At the DD-PBE0 level, Cl on O's site in amorphous In-Zn oxide (In:Zn = 2:1) (at an O site originally bonded to Zn at 1.87 Å, In at 2.04 Å, Zn at 2.05 Å, Fermi level at the conduction band minimum, against ½Cl2 and ½O2) (remark: a learned potential made the glass; not checked against measurements; one site in one model; includes a lasting rearrangement of the glass) shows a defect formation energy E^f[X^q] for q = +1 of 0.39 eV.
At the r2SCAN level, GaAs (F-43m) with a substitutional lead concentration of 1.4×10²¹ cm⁻³ (6.25% of the gallium sublattice) (regularly spaced neutral dopants, constrained to the pristine r2SCAN cell, no SO coupling) (remark: not checked against measurements; its carriers are neither clearly free nor bound) shows a dopant-induced VB edge shift (host-core reference) of -0.004 eV, a retained spectral weight at the valence band maximum (VBM) of 96 %, a Pb-projected weight of the valence-band edge of 2.3 % and a valence-band-edge spin splitting ΔE_v (minority − majority) of 0.023 eV.
At the r2SCAN level, cubic KTaO₃ in Pm-3m (cubic perovskite structure, relaxed shear deformation along [110] on (001)) shows a minimum acoustic wave modulus ρv_min² (3.5% shear strain) of 106.0 GPa.
According to r2SCAN on HSE06 geometries, a defect pair of a Be-for-Si substitution and a Mg-for-Si substitution in 4H-SiC (4H polytype, charge -1, spin 1/2, on the hexagonal site of Si and the hexagonal site of Si, about C1 symmetry, nucleus: Mg with 4 C at 2.06 to 2.19 Å, part of the defect, 2.17 Å from the atom with the most spin) (remark: may be spin-contaminated) has a ²⁵Mg nuclear quadrupole coupling constant of -13.8 MHz and a spin-up minus spin-down electron count in the atom's Voronoi cell of 0.069 electrons.
At the r2SCAN level, interstitial Ca at the perfect 60° dislocation in cubic Si in Fd-3m (Burgers vector 1/2⟨110⟩, line along ⟨110⟩, glide plane (111), core structure: glide set, with a 5/7 ring and its core atoms paired along the line, one defect per 15.4 Å of line) shows a nearest-neighbor distance of Ca in bulk, q = +2 of 2.58 angstrom and a Löwdin charge of Ca in the bulk, charge state +2 of 1.78 e.
According to TASK, the oxygen-vacancy–hydrogen complex near the interface of m-HfO₂(001) grown on a-SiO₂ (2.5 Å from interface 1 in m-HfO₂) (remark: one site in one model; a nearby site is lower; a lower state of another sort isn't counted; includes a wider rearrangement of the stack; the same calculation in HSE06 missed its lab check) has a defect level (+1/-1) measured from the valence band edge of monoclinic HfO₂ of 4.31 eV.
At the PBE0-D3(BJ)/SMD//B3LYP-D4 level, the aqueous cleavage of the Si-O bond of Si(OH)2-O in the ring Si(OH)2O(SiH2O) (a cluster model of strained SiO2) by HO2⁻ (keeping its O-O bond) (with 3 extra explicit water molecules and 1 M etchant, via an associative route) (remark: this method missed its lab check; another of the molecules may react from a side branch more easily) shows a free energy of activation ΔG_act (25 °C, max. rise from reactants or any prior minimum) of 37.8 kJ mol⁻¹ and a base-10 logarithm of the per-bond Eyring rate in s⁻¹ at 25 °C and an etchant concentration of 1 mol L⁻¹ of 6.2.
According to r2SCAN, Rh diffusion by exchange with a vacancy in cubic Mo₃Si in Pm-3n (on the Mo sublattice, in a pair with one Mo vacancy) (remark: this method missed its lab check; an upper bound) has an E_a for diffusion at constant c_v of 2.21 eV.
According to binary-encounter-Bethe (BEB) theory on G0W0 levels//ωB97X-D3(BJ), gaseous Si(vinyl)3 (name: trivinylsilicon) (remark: not checked against measurements) has a total electron-impact ionization cross section at 8 eV of 0.230 Å², a total electron-impact ionization cross section at 10 eV of 0.629 Å², a total electron-impact ionization cross section at 12 eV of 1.73 Å², a total electron-impact ionization cross section at 15 eV of 4.09 Å², a total electron-impact ionization cross section at 20 eV of 8.45 Å² and a total electron-impact ionization cross section at 30 eV of 14.6 Å².
According to transition-state theory on RPBE with r2SCAN+rVV10's prefactor, an isolated Co adatom on Cu(100) with 25% Ir in the top layer (remark: not checked against measurements; the adatom is partly embedded, or the surface buckles under it; the added element's arrangement is assumed) has a hopping rate per path in the easiest direction at 25 °C of 36000 s⁻¹, a hopping rate per path in the easiest direction at 100 °C of 1.5e+06 s⁻¹, a hopping rate per path in the easiest direction at 250 °C of 1.1e+08 s⁻¹ and a hopping rate per path in the easiest direction at 400 °C of 1.1e+09 s⁻¹.
According to r2SCAN + Landauer transport, W at the Σ9 (114)[1-10] symmetric tilt grain boundary in fcc Ir (substituting for Ir, 3.19 solute atoms per nm²) (remark: this method missed its lab check on pure metals' clean boundaries; a lower structure may exist; may not be converged) has a segregation-induced change in GB specific resistance of 0.167 fΩ m², an areal resistance of 0.717 fΩ m², a mean electron reflectance of 59.5 % and an area-normalized Landauer conductance of 0.8299 ×10¹⁵ S/m².
At the r2SCAN level, an extra N atom in amorphous Ti35Si22N43 (mean over cells, at the most stable site) (remark: a most stable site has a host atom moved to another place, and a lower one may have been missed; a learned potential made the glass) shows a d_min(N–host) of 1.72 angstrom and a CN(N) of 4.3.
At the r2SCAN on r2SCAN+rVV10 geometries level, a C atom (bonded to H and 2 C, and to Mo of the surface; C-C 1.43 to 1.47 Å, C-surface Mo 2.49 Å; one of 3 alike) of intact adsorbed SiPh(OMe)3 on bare Mo(110) (coverage 0.65 per nm²) shows a Bader atomic charge q(C) in the electronic ground state of -0.26 e, a QTAIM charge of C in the presence of the core hole, including the hole's charge of -1.23 e, an adsorbate Bader electron gain in the core-hole state (overstates charge transfer) of 0.82 and a range of initial-state C 1s core-level shifts among like atoms (max − min) of 0.13 eV.
At the PBEsol level, charge-compensated Nd-doped HfO₂, space group Pbcn (No. 60), 6.25% cation-site doping, 1.56% of O sites vacant (in-plane lattice fixed to the polar phase's (111) plane at +2% biaxial strain, most stable orientation of this phase, one Hf₃₀Nd₂O₆₃ special quasirandom structure) (remark: not checked against measurements) shows a relative energy with respect to the ferroelectric Pca2_1 film of 47.5 meV per formula unit.
According to r2SCAN with HSE06 band edges + a polaron self-interaction correction, a K-for-Al substitution in monoclinic YAl₃N₄ in Cm (ordered compound, not a random alloy, Wyckoff site 2a, 4 × N at d_avg = 1.95 Å) has a no-phonon line energy for electron trapping by the defect in charge state -1 of 2.14 eV, a Franck–Condon shift for electron capture at charge -1 of 0.64 eV, an average phonon energy ⟨ħω⟩ for electron trapping at a defect of charge -1 of 67 meV, a lower bound on the HR factor for electron capture at charge -1 of 9.5, a configuration-coordinate crossing-point barrier for electron capture by the -1 charge state of 0.87 eV and an emission FWHM at room temperature for electron capture in charge state -1 of 0.53 eV.
At the LAK on r2SCAN geometries level, an O atom (bonded to 3 Ga; 3.19 Å from the defect) at interstitial H (charge +1; as a hydroxyl; nearest metals Ga at 2.4 Å, Ga at 2.4 Å, Ga at 2.5 Å, Ga at 2.5 Å and Ga at 2.6 Å) in amorphous Ga2O3 (remark: such values missed their lab check; a learned potential made the glass) shows a ¹⁷O quadrupole coupling C_Q (eQV_zz/h) of 4.70 MHz.